DFT results

PBEsol gives Pt₃AgCu₄ (space group Pmm2, #25) a DOS within ~0.2 eV of E_F of 0.495 states/eV per atom.

AM05 gives Ti₂Fe₂RhPtAl₂ (space group P4̄m2, #115) (remark: doubtful) a DOS within ~0.2 eV of E_F of 0.418 states/eV per atom, a spin polarization near E_F of 3.92 % and a largest single-site spin moment (m_max) of 0.832 μ_B.

PBEsol predicts that Cu₂HfP₂ (space group P3̄m1, #164) (-1% biaxial strain in the (0001) plane) has a DOS within ~0.2 eV of E_F of 0.136 states/eV per atom, an energy relative to the unstrained structure of 2.639 meV atom⁻¹ and a mean in-plane normal stress in the tension-positive convention of -2.867 GPa.

MS-PBEl gives AgInGa5 (space group P4/mmm) a DOS within ~0.2 eV of E_F of 0.379 states/eV per atom.

r2SCAN predicts that HfTaCoSi₂ (space group I4̄m2, #119) has a DOS within ~0.2 eV of E_F of 0.609 states/eV per atom, a spin polarization near E_F of 26.67 % and a largest single-site spin moment (m_max) of 1.537 μ_B.

AM05 predicts that GeCPb₆ (space group Cmm2, #35) (remark: doubtful) has a DOS within ~0.2 eV of E_F of 0.336 states/eV per atom.

r2SCAN predicts that Tl₂MgH₄ (space group I4/mmm, #139) has a DOS within ~0.2 eV of E_F of 0.036 states/eV per atom.

HSE06 predicts that ordered MgIn₀.₇₅Ga₀.₂₅ (space group P4/mmm, #123) has a DOS within ~0.2 eV of E_F of 0.330 states/eV per atom.